DFT results

dhcp Pd (space group P63/mmc), (0001) surface, 15.8 Å film by r²SCAN => workfunction 5.23 eV; vs expt.: Pd (Fm-3m): work function = 5 eV (polycrystal, outgassed and annealed at high temperature in high vacuum)
CoFeCeP2 (space group No. 119), (100) facet, 7.5 Å slab by GGA-PBEsol (remark: doubtful) => workfunction 4.12 eV
Ta (tantalum), slab model of the (001) surface, thickness of about 10 Å, with substitution of the outermost Ta by Fe by GGA-PBEsol => workfunction 4.34 eV
PdPtSi2 (space group No. 26), (010) facet, 18.2 Å slab by GGA-PBE => workfunction 4.77 eV
B20 cobalt monosilicide (space group No. 198), (001) facet, 8.8 Å slab by r²SCAN => workfunction 4.50 eV; vs expt.: CoSi (P213): work function = 4.87 eV (polycrystal)
FeSi, (001) film, about 9 Å thick, with Ni for the outermost Fe by GGA-PBE => workfunction 4.44 eV
Mo5W (space group No. 10), (100) facet, 10.8 Å slab by LDA => workfunction 3.83 eV
FeB-type hafnium monosilicide (space group No. 62), (100) facet, 6.8 Å slab by GGA-PBEsol => workfunction 2.93 eV
NbBiTe4 (space group No. 74), (110) facet, 8.5 Å slab by AM05 => workfunction 4.87 eV
orthorhombic iron ditelluride, (010) facet, 9.4 Å slab by GGA-PBE (remark: doubtful) => workfunction 4.72 eV
GaAl5As6 (space group C2/m), (100) surface, 20.0 Å film by GGA-PBE => workfunction 4.68 eV
Nb5TaN6 (space group No. 189), (10-10) facet, 13.3 Å slab by r²SCAN => workfunction 4.12 eV
3R-niobium disulfide, nanosheet, 4L by LDA => workfunction 6.38 eV
Co (space group Fm-3m), (111) surface, 8.1 Å film by r²SCAN => workfunction 5.11 eV; vs expt.: Co (fcc, Fm-3m): work function = 5 eV
AuNa2 (space group No. 140), (101) facet, 11.0 Å slab by PBE+D4 => workfunction 2.87 eV
RuSeTe (space group No. 31), (100) facet, 3.9 Å slab by r²SCAN => workfunction 4.97 eV
BiInCuZr (space group No. 129), (100) facet, 6.3 Å slab by PW91 => workfunction 4.05 eV
ZrHfSi2, slab model of the (100) surface, thickness: approx. 11 Å, indexing: ordered cell by GGA-PBEsol => workfunction 3.70 eV
PbCd (space group No. 187), (11-20) facet, 10.2 Å slab by GGA-PBEsol => workfunction 3.81 eV
NbTaP4 (space group No. 8), (010) facet, 9.7 Å slab by PW91 => workfunction 4.26 eV
MoCo2B4 (space group Immm), (001) surface, 12.4 Å film by GGA-PBEsol => workfunction 5.12 eV
MoTaSe4, Nb at the Ta position (Nb_Ta) in a sheet, with 25% niobium by revPBE => workfunction 5.33 eV
Ni2Pt2Fe (space group No. 166), (10-11) facet, 6.9 Å slab by GGA-PBEsol => workfunction 5.26 eV
Heusler TiAlRu2 (space group Fm-3m), (110) surface, 8.5 Å film by GGA-PBE => workfunction 4.58 eV
AlGaMnSe4 (space group No. 160), nanosheet, 2L by vdW-DF-C09 (remark: doubtful) => workfunction 3.63 eV
FeB-type YNi (space group Pnma), (001) surface, 5.5 Å film by GGA-PBE => workfunction 2.98 eV
hcp Hf (space group P63/mmc), (0001) surface, 17.7 Å film by WC => workfunction 4.44 eV; vs expt.: Hf (P63/mmc): work function = 3.9 eV (commercially pure, 0.2-3% Zr)
CuCo (space group No. 187), (11-20) facet, 3.7 Å slab by r²SCAN => workfunction 4.41 eV
PtSTe (space group P3m1), (11-20) surface, 9.6 Å film by r²SCAN => workfunction 5.16 eV
AgSe (space group No. 15), (010) facet, 8.2 Å slab by GGA-PBE => workfunction 4.92 eV
TaTiSi2 (space group No. 71), (100) facet, 8.9 Å slab by GGA-PBE => workfunction 4.04 eV
Ta2VC3 (space group I4/mmm), (110) surface, 4.4 Å film by GGA-PBE => workfunction 3.44 eV